crystal & symmetry & functional & result \\
\hline
ZrZnInGa & Pmmm & DFT-r2SCAN & ε″ (interband, 0.5 eV) 6.8; ε″ (interband, 0.75 eV) 11; ε″ (interband, 1 eV) 12; ε″ (interband, 1.25 eV) 12; ε″ (interband, 1.5 eV) 13; ε″ (interband, 2 eV) 31 \\
La$_2$CdO$_2$Se$_2$ & P4$_2$/nmc, No. 137 & DFT-r2SCAN & mean La Bader volume 19.9 Å³; mean Cd Bader volume 21.6 Å³; mean O Bader volume 13.3 Å³; mean Se Bader volume 34.0 Å³ \\
Sc$_2$Mg$_3$Co$_2$ & Cmmm, No. 65 & DFT-r2SCAN & principal EFG component V$_{zz}$ at the Sc site 2.54 ×10²¹ V/m²; EFG asymmetry (Sc) 0.47; Sc quadrupolar coupling magnitude 13.5 MHz; maximum scandium nuclear quadrupole resonance (NQR) frequency 2.83 MHz; principal EFG component V$_{zz}$ at the Co site -3.59 ×10²¹ V/m²; EFG asymmetry (Co) 0.41 \\
SrCaPbCl$_6$ & P4$_2$nm, No. 102 & r2SCAN shifted to the HSE06 gap + SOC & refractive index n (λ → ∞) 1.77; electronic part of the relative permittivity (ε$_{el}$) 3.13; RI at 589 nm 1.81; Δn(λ → ∞) 0.044; birefringence Δn at 589 nm 0.046; Abbe value 25 \\
ScHfRuCu & P4mm, No. 99 & DFT-r2SCAN & calculated band gap 0.00 eV \\
Rb2KAlCl6 & Fm-3m & r2SCAN+rVV10 shifted to the HSE06 gap & refractive index n (λ → ∞) 1.63; electronic part of the relative permittivity (ε$_{el}$) 2.67; RI at 589 nm 1.65; Abbe value 51; optical absorption edge at 1 μm⁻¹ (direct transitions only) 6.71 eV; calculated onset–gap separation (E$_{onset}$ − E$_{gap}$) 0.51 eV \\
Tl$_2$HgI$_2$Br$_2$ & Ama2, No. 40 & r2SCAN+rVV10 & nearest-neighbour bond length d(Hg–Br) 2.71 Å; nearest-neighbour bond length d(Hg–I) 2.77 Å; nearest-neighbour bond length d(Tl–Br) 3.24 Å \\
PuP2O6F2 & C2/m & r2SCAN+rVV10 & Pu spin moment magnitude (with SOC) 3.39 Bohr magnetons; net spin magnetic moment including spin–orbit interaction 3.85 μB per formula unit \\